the aqueous reaction H2O2 + H16Si10 (SMILES [SiH2]1[SiH]2[SiH2][SiH]3[SiH2][SiH]1[SiH2][SiH]([SiH2]2)[SiH2]3) → H2O + H16OSi10 (SMILES O[SiH]1[SiH]2[SiH2][SiH]3[SiH2][SiH]([SiH2]2)[SiH2][SiH]1[SiH2]3) (undissociated molecules at 1 mol/L in pure water, no explicit solvent) was studied in ωB97M-V/C-PCM//B3LYP-D4 (remark: checked against only a few measurements), where its change in Gibbs energy on reaction at 25 °C equals -399.1 kJ mol⁻¹.
the aqueous reaction H2O + InCl2(SbH2)(H2O) → InCl2(OH)(H2O) + SbH3 (undissociated molecules at 1 mol/L in pure water, no explicit solvent) was studied in PBE0-D3(BJ)/SMD//B3LYP-D4 (remark: checked against only a few measurements), where its change in Gibbs energy on reaction at 25 °C equals 79.1 kJ mol⁻¹.
Within LC-ωPBE-D3(BJ)/SMD//B3LYP-D4, the reaction H₂O + Zn(OH)(OIn(OH)₂(H₂O))(H₂O)₂ → In(OH)₃(H₂O) + Zn(OH)₂(H₂O)₂ in water (un-ionized molecules at 1 M in pure water, without explicit solvation) (remark: checked against only a few measurements) is found to have a change in Gibbs energy on reaction at 25 °C of 61.2 kJ mol⁻¹.
the transformation of Ti(OH)₃(OTiF(OH)₂) into TiF(OH)₂(OOH) and Ti(OH)₄ by reaction with H₂O₂ under aqueous conditions (un-ionized molecules at 1 M in pure water, without explicit solvation) was studied in r²SCAN-D4/SMD//B3LYP-D4 (remark: checked against only a few measurements), where its change in Gibbs energy on reaction at 25 °C equals 0.2 kJ mol⁻¹.